| formula | symmetry | system | method | result |
|---|---|---|---|---|
| Hg₂InSe | C2/m | (010) surface plane, 10.2 Å film | HSEsol | electron affinity 4.5 eV |
| HZn₂BO₄ | P2₁ | - | DFT (PBEsol) | shear modulus (Hill average) 23.28 GPa; Young's modulus (Hill average) 55.34 GPa; Poisson's ratio (Hill average) 0.189 |